Calculated properties

compound	system	theory	remark	quadrupole coupling C_Q of ¹⁷O [MHz]
amorphous InGaZnO4 of low density (5.24 g/cm³)	O atom (bonded to 1 In and 3 Zn; 3.96 Å from the defect) at interstitial H (charge -1; as a hydroxyl; nearest metals Ga at 2.5 Å, Zn at 2.5 Å, In at 2.7 Å, Zn at 3.0 Å and In at 3.1 Å)	LAK on r2SCAN geometries	such values missed their lab check; a learned potential made the glass; it may ionize in a larger cell; metals trap two of the electrons, and in HSE06 such forms are almost never as stable as charge +1; includes a lasting rearrangement of the glass	1.03